1. Ni3Ru3Mo2NbW3 (P-1, triclinic): DFT-PBEsol transverse elastic wave velocity in the polycrystal 3.071 km s⁻¹, ΘD (elastic) 426.4 K
2. Zn2CdBe3S6 (P3m1, trigonal): hybrid DFT (HSE06) calculated Eg (direct) 3.022 eV
3. TiB3N4 (Pm, monoclinic): r2SCAN-L electronic density of states near the Fermi level (within about 0.2 eV) 0.206 states/eV per atom
4. ZrLi2RbKTe4 (P2, monoclinic): SevenNet-l3i5 (machine-learned potential) enthalpy of formation -1.02 eV/atom
5. Mg5Se2STe2 (Cm, monoclinic): PBEsol+D3(BJ) calculated Eg 1.87 eV
6. ZrSr6O8 (Fm-3m, cubic), uniaxial [111] strain of +4.5%, laterally clamped: MACE-MPA-0 (machine-learned potential) ΔE vs. the undeformed cell 15.66 meV per atom, applied uniaxial stress (σ > 0 for tension) 6.076 GPa
7. Hf2N2S (Immm, orthorhombic), -1.2% uniaxial strain parallel to [010]: HSE06+BSE binding energy Eb of the lowest-energy direct exciton 0.258 eV, photon energy of the first optically allowed exciton resonance 2.927 eV, refractive index at 589 nm including excitonic effects 2.876
8. SnCs2F3Br (I4mm, tetragonal): DSH+SOC calculated Eg (direct) 6.363 eV
9. Al3P2Sb (Cm, monoclinic): hybrid DFT (HSE06) calculated Eg 1.20 eV
10. MgCd2S3 (Immm): hybrid DFT (HSE06) calculated Eg 1.66 eV
11. MgBeSe2 (I-42d, tetragonal): DFT-PBEsol static dielectric constant κ 8.1
12. Ti3VC4 (I4/mmm, tetragonal): mBEEF electronic density of states near the Fermi level (within about 0.2 eV) 0.296 states/eV per atom